{"formula": "orthorhombic Ti2N2O", "sg": "Cmc2_1", "case": "(010) slab, film thickness 6.1 Å", "xc": "DFT (PBE)", "mean nearest-neighbor separation [Å]": 1.809, "distance between the top and bottom atomic planes of the slab [Å]": 5.858, "shortest interatomic distance [Å]": 1.762}
{"formula": "tetragonal iridium dioxide", "sg": "P4_2/mnm", "case": "(100) slab, film thickness 11.2 Å", "xc": "DFT (PBE)", "average DOS within approximately ±0.2 eV of the Fermi level [states/eV per atom]": 0.800}
{"formula": "monoclinic Co5Fe2", "sg": "C2/m", "xc": "DFT (LDA)", "remark": "doubtful: it includes the strain energy of another functional's geometry", "E_f [eV/atom]": 0.10}
{"formula": "tetragonal ordered Sc0.75In0.25N", "sg": "I4/mmm", "case": "(100) slab, film thickness 4.5 Å", "xc": "DFT (PBEsol)", "electron affinity [eV]": 2.61}
{"formula": "tetragonal diplatinum silicide", "case": "(101) slab, film thickness 9.8 Å", "xc": "DFT (PBE)", "average DOS within approximately ±0.2 eV of the Fermi level [states/eV per atom]": 0.307}
{"formula": "trigonal PtPBr", "sg": "P3m1", "case": "C atom occupying a P lattice site, 1 of 9 replaced", "xc": "r²SCAN+D3(BJ)", "average DOS within approximately ±0.4 eV of the Fermi level [states/eV per atom]": 0.185}
{"formula": "tetragonal GaAlLa12As2", "sg": "I4/mmm", "xc": "PET-OMat-S (machine-learned potential)", "V/N [Å3/atom]": 29.5}
{"formula": "monoclinic Ga3In2AlP6", "sg": "Cm", "xc": "PET-MAD-S 1.6 (machine-learned potential)", "V/N [Å3/atom]": 22.0}